a rutile-type PdF2(001) slab (6.9 Å film) was studied in GGA-PBEsol, where its density of states N(E) averaged over approximately E_F ± 0.2 eV equals 0.866 states/eV per atom. a Ni3Cu2Al5(100) slab (No. 65) (8.1 Å film) was studied in r²SCAN, where its density of states N(E) averaged over approximately E_F ± 0.2 eV equals 0.457 states/eV per atom. a Zr3Co2Ga4(010) slab (No. 12) (8.1 Å film) was studied in DFT-LDA, where its density of states N(E) averaged over approximately E_F ± 0.2 eV equals 0.792 states/eV per atom. a ZrNi2In5(100) slab (No. 139) (6.5 Å film) was studied in r²SCAN, where its density of states N(E) averaged over approximately E_F ± 0.2 eV equals 0.539 states/eV per atom. The (001) surface of Pt6Cu5As (Immm) (5.9 Å film) was studied in BEEF-vdW (remark: doubtful), where its density of states N(E) averaged over approximately E_F ± 0.2 eV equals 0.492 states/eV per atom. Pd3CuZn (No. 63) was studied in vdW-DF-cx (remark: doubtful), where its density of states N(E) averaged over approximately E_F ± 0.2 eV equals 0.446 states/eV per atom. Within GGA-PBEsol, a BaRh2Zn(10-10) slab (No. 166) (7.7 Å film) is found to have a density of states N(E) averaged over approximately E_F ± 0.2 eV of 1.006 states/eV per atom. A film with its surfaces parallel to the (0001) planes of Sc3Zr (about 8 Å thick) was studied in LDA+SOC, where its density of states N(E) averaged over approximately E_F ± 0.2 eV equals 1.776 states/eV per atom. Within WC, a Rh2Pd(0001) slab (No. 164) (6.6 Å film) is found to have a density of states N(E) averaged over approximately E_F ± 0.2 eV of 2.428 states/eV per atom. Within r²SCAN, a Sc6IrCo5(010) slab (No. 65) (6.6 Å film) is found to have a density of states N(E) averaged over approximately E_F ± 0.2 eV of 0.716 states/eV per atom, a DOS spin polarization near E_F of -31.44 % and a highest spin moment of any atom of 1.473 Bohr magnetons. The (110) surface of MgLa3Al2 (P4/mmm) (10.6 Å film) was studied in r²SCAN, where its density of states N(E) averaged over approximately E_F ± 0.2 eV equals 0.846 states/eV per atom. a Zr3Cu4Al2(001) slab (No. 12) (14.1 Å film) was studied in HSE, where its density of states N(E) averaged over approximately E_F ± 0.2 eV equals 0.526 states/eV per atom.